First-principles data

When TlBaTiTaO$_{6}$ (R3m, No. 160) is calculated with r2SCANh, the ε(0) is 48.

We ran r2SCANh on Ba$_{2}$HfTa$_{2}$O$_{6}$(BO$_{3}$)$_{2}$ (R-3, No. 148) and found that its ε(0) is 14.